Computed values

We ran transition-state theory on r2SCAN+rVV10 on the reaction SiMe3(NMe2) → SiMe3* + NMe2* (opening one of the surface's Si-O bonds; SiMe3(NMe2) = (dimethylamino)trimethylsilane) on a-SiO₂ substrate with 4.1 Si-CH₃ sites per square nanometre (1.45 nm² cell, gas at 10 Pa) (remark: this method missed its lab check on sticking probabilities; a higher saddle may lie on the way; an unconfirmed saddle; may include the release of crowding strain; one patch of a glass that a learned potential made; the product can fall back, so it assumes a further step that takes 1 s; the slab may have a lower form; with estimated vibrations) and found that its log10 of the site-normalized net reaction rate in s⁻¹ at 150 °C, with competing channels neglected is -26.8, its log10 of the site-normalized net reaction rate in s⁻¹ at 250 °C, with competing channels neglected is -24.6, its log10 of the site-normalized net reaction rate in s⁻¹ at 350 °C, with competing channels neglected is -23.1 and its log10 of the site-normalized net reaction rate in s⁻¹ at 450 °C, with competing channels neglected is -21.9.